First-principles data

Within Boltzmann equation in r²SCAN, Ac6IrO12 in R-3 (temperature: 300) is found to have an average phonon broadening relative to mode frequency at 300 K from the BTE with the r2SCAN functional of 2.23 % and an off-diagonal share of the lattice thermal conductivity at 300 K from r2SCAN Boltzmann transport of 9.00 %.